First-principles data

1. TlAlO3 [Pnma], temperature: 300, bands: hse06, carriers: electrons, doping: 19: AMSET (r2SCAN's bands fitted to HSE06's, with spin-orbit coupling) S (AMSET, n_e = 10¹⁹ cm⁻³, T = 300 K) -110 μV/K, maximum n-type power factor at room temperature (AMSET) 3.5 μW/(cm K²), n-type PF_max at room temperature (AMSET, best axis) 3.9 μW/(cm K²), best-to-worst-axis S²σ ratio at room temperature from AMSET, at the electron concentration that maximizes the best-axis S²σ 1.2, ZT at optimal n-type doping (T = 300 K, assumed κ_L) 0.09
2. ZnInGaSnO6 [R3], temperature: 300, bands: hse06, carriers: electrons, doping: 19: AMSET (r2SCAN's bands fitted to HSE06's, with spin-orbit coupling) S (AMSET, n_e = 10¹⁹ cm⁻³, T = 300 K) -103 μV/K, maximum n-type power factor at room temperature (AMSET) 3.5 μW/(cm K²), n-type PF_max at room temperature (AMSET, best axis) 3.5 μW/(cm K²), best-to-worst-axis S²σ ratio at room temperature from AMSET, at the electron concentration that maximizes the best-axis S²σ 1.1, ZT at optimal n-type doping (T = 300 K, assumed κ_L) 0.10
3. TiAuAl [F-43m], temperature: 300, bands: hse06, carriers: electrons, doping: 19: AMSET without the carriers' screening of phonons (r2SCAN's bands fitted to HSE06's, with spin-orbit coupling) S (AMSET, n_e = 10¹⁹ cm⁻³, T = 300 K) -349 μV/K, maximum n-type power factor at room temperature (AMSET) 47.7 μW/(cm K²), n-type PF_max at room temperature (AMSET, best axis) 47.7 μW/(cm K²), best-to-worst-axis S²σ ratio at room temperature from AMSET, at the electron concentration that maximizes the best-axis S²σ 1.0, ZT at optimal n-type doping (T = 300 K, assumed κ_L) 0.87
4. spinel ZnGa2O4, temperature: 300, bands: hse06, carriers: electrons, doping: 19: AMSET (r2SCAN's bands fitted to HSE06's, with spin-orbit coupling) S (AMSET, n_e = 10¹⁹ cm⁻³, T = 300 K) -122 μV/K, maximum n-type power factor at room temperature (AMSET) 3.8 μW/(cm K²), n-type PF_max at room temperature (AMSET, best axis) 3.8 μW/(cm K²), best-to-worst-axis S²σ ratio at room temperature from AMSET, at the electron concentration that maximizes the best-axis S²σ 1.0, ZT at optimal n-type doping (T = 300 K, assumed κ_L) 0.11